Simulation summary

Calculations on Ta solute at the Σ5(310)[001] STGB in fcc Ir (solute at the most compressed Ir site of the GB, 1 atom per 0.94 nm²) with r2SCAN meta-GGA (remark: this method missed its lab check) yield a solute binding energy relative to a substitutional site in bulk Ir, negative if bound of -0.35 eV.
With r2SCAN meta-GGA, we obtain for nickel at the coincidence-lattice interface of iridium (111) with the tantalum-terminated (0001) face of WC-type TaN (solute replacing the most compressed Ir atom, one per 1.02 nm², 16:13 surface-cell coincidence, 13.9° rotation, strain on TaN 2.7% and 2.7%) (remark: not checked against measurements; an idealized interface, with no sites tried inside the TaN) a solute binding energy relative to a substitutional site in bulk Ir, negative if bound of -0.23 eV.